A lutetium substitutional on hafnium complexed with a zirconium substitutional on hafnium in monoclinic HfO2 [#14] (charge +1, spin 1, about C1 symmetry, nucleus: O with 2 Hf at 2.11 to 2.27 Å and 1 Lu at 2.25 Å, with the most spin) was studied in HSE06, where its isotropic hyperfine parameter a for ¹⁷O equals -23.3 MHz, its ¹⁷O anisotropic HFCC A_aniso (A∥ = A_iso + 2A_aniso) equals -59.1 MHz, its electric quadrupole interaction constant eQV_zz/h of O-17 equals -14.0 MHz, its quadrupolar asymmetry parameter η_Q equals 0.04, its integrated spin magnetization in the atom's Voronoi volume equals 0.805 electrons and its net s-electron spin within the atom's projector augmented-wave sphere equals 0.012 electrons.